Calculated properties

r2SCAN gives a neutral I vacancy in Ag4Br3I (I-42m) (32-atom cell, from the pure elements) (remark: doubtful: the cell, or its vacuum, may be too small for this result) a formation energy of 2.55 eV.
PBEsol predicts that a neutral Zn vacancy (site 3 of 3) in Cd5Zn3S8 (P3m1) (48-atom cell, from the pure elements) has a formation energy of 4.08 eV.
SevenNet-l3i5 (machine-learned potential) predicts that a neutral Co-on-Zr antisite in Zr-Ir-Co compound Zr2IrCo (#166) (32-atom cell, from the pure elements) has a formation energy of 1.13 eV.
MACE-MPA-0+D3(BJ) (machine-learned potential) predicts that a neutral In interstitial in CsYIn2Br6 (R3) (30-atom cell, from the pure elements) has a formation energy of 0.57 eV.